| Formula | Space group | Functional | Remark | Maximum zone-center phonon frequency (no LO-TO splitting) [1/cm] |
|---|---|---|---|---|
| CsNa₃P₂Rb₂ | R3̄m | DFT (r2SCAN) | without LO-TO splitting | 309 |